Simulation summary

crystal, theory, remark, result
individual Y atom on the (110) surface of Ta, transition-state theory on RPBE with r²SCAN+rVV10's prefactor, "the same calculation in r2SCAN+rVV10 missed its lab check on barriers; only a scale, as the barrier is under 3 kT", site-to-site jump frequency per path along the easiest direction at 250 °C 1.2e+11 s⁻¹; site-to-site jump frequency per path along the easiest direction at 400 °C 2e+11 s⁻¹
a single Na adatom on Ru(0001), transition-state theory on PBEsol with r²SCAN+rVV10's prefactor, "the same calculation in r2SCAN+rVV10 missed its lab check on barriers; only a scale, as the barrier is under 3 kT", site-to-site jump frequency per path along the easiest direction at 25 °C 5.6e+11 s⁻¹; site-to-site jump frequency per path along the easiest direction at 100 °C 6.1e+11 s⁻¹; site-to-site jump frequency per path along the easiest direction at 250 °C 6.7e+11 s⁻¹; site-to-site jump frequency per path along the easiest direction at 400 °C 7.1e+11 s⁻¹
isolated Mo adatom on Al(111) with 25% Mg in the top layer, transition-state theory on RPBE with r²SCAN+rVV10's prefactor, "not checked against measurements; the adatom is metastable, as it's lower once it enters or rearranges the surface; functionals disagree on its spin; the added element's arrangement is assumed", site-to-site jump frequency per path along the easiest direction at 25 °C 22 s⁻¹; site-to-site jump frequency per path along the easiest direction at 100 °C 3800 s⁻¹; site-to-site jump frequency per path along the easiest direction at 250 °C 1.3e+06 s⁻¹; site-to-site jump frequency per path along the easiest direction at 400 °C 3.5e+07 s⁻¹
individual Ga atom on the (110) surface of Mo, transition-state theory on RPBE with r²SCAN+rVV10's prefactor, the same calculation in r2SCAN+rVV10 missed its lab check on barriers, site-to-site jump frequency per path along the easiest direction at 25 °C 1.4e+06 s⁻¹; site-to-site jump frequency per path along the easiest direction at 100 °C 2.6e+07 s⁻¹; site-to-site jump frequency per path along the easiest direction at 250 °C 7.1e+08 s⁻¹; site-to-site jump frequency per path along the easiest direction at 400 °C 4.5e+09 s⁻¹
individual W adatom on Pt(111) in the presence of 0.25 ML of coadsorbed C, transition-state theory on RPBE with r²SCAN+rVV10's prefactor, not checked against measurements; the added element's arrangement is assumed, site-to-site jump frequency per path along the easiest direction at 25 °C 1.1e-10 s⁻¹; site-to-site jump frequency per path along the easiest direction at 100 °C 4.2e-06 s⁻¹; site-to-site jump frequency per path along the easiest direction at 250 °C 0.68 s⁻¹; site-to-site jump frequency per path along the easiest direction at 400 °C 520 s⁻¹
isolated Co adatom on Cu(111) with 25% Mg in the top layer, transition-state theory on PBEsol with r²SCAN+rVV10's prefactor, not checked against measurements; the added element's arrangement is assumed, site-to-site jump frequency per path along the easiest direction at 25 °C 0.050 s⁻¹; site-to-site jump frequency per path along the easiest direction at 100 °C 33 s⁻¹; site-to-site jump frequency per path along the easiest direction at 250 °C 53000 s⁻¹; site-to-site jump frequency per path along the easiest direction at 400 °C 3.2e+06 s⁻¹
a single N adatom on Re(0001), transition-state theory on PBEsol with r²SCAN+rVV10's prefactor, the same calculation in r2SCAN+rVV10 missed its lab check on barriers, site-to-site jump frequency per path along the easiest direction at 25 °C 240 s⁻¹; site-to-site jump frequency per path along the easiest direction at 100 °C 32000 s⁻¹; site-to-site jump frequency per path along the easiest direction at 250 °C 8.7e+06 s⁻¹; site-to-site jump frequency per path along the easiest direction at 400 °C 2e+08 s⁻¹
individual Ni atom on the (111) surface of Pd, transition-state theory on RPBE with PBEsol's prefactor, the same calculation in r2SCAN+rVV10 missed its lab check on barriers; the slab's magnetism may be an artefact, site-to-site jump frequency per path along the easiest direction at 25 °C 1.6e+10 s⁻¹; site-to-site jump frequency per path along the easiest direction at 100 °C 4.4e+10 s⁻¹
single Au adatom on monolayer WS2, transition-state theory on PBEsol, "the same calculation in r2SCAN+rVV10 missed its lab check on barriers; the prefactor is assumed, and may be tenfold off; only a scale, as the barrier is under 3 kT", site-to-site jump frequency per path along the easiest direction at 25 °C 4.6e+12 s⁻¹; site-to-site jump frequency per path along the easiest direction at 100 °C 6.1e+12 s⁻¹; site-to-site jump frequency per path along the easiest direction at 250 °C 9.1e+12 s⁻¹; site-to-site jump frequency per path along the easiest direction at 400 °C 1.2e+13 s⁻¹